Calculated properties

Formula & Symmetry & Method & Remark & Result \\
\hline
HfV$_3$Al$_2$C$_2$ & P3m1, no. 156 & r²SCAN & - & mean atomic volume 13.0 Å³ per atom \\
SeS$_2$ (selenium disulfide) & P1, no. 1 & r2SCAN+D3(BJ) & without LO-TO splitting & highest optical phonon frequency at Γ 464 cm⁻¹ \\
NbAl & Cmmm & rSCAN & - & density of states within about 0.2 eV of the Fermi energy 0.410 states/eV per atom; mean Fermi velocity ⟨v$_F$⟩ 5.927 10⁵ m/s \\
Ba2NiGe & Cm & r²SCAN & - & theoretical bandgap 0.00 eV \\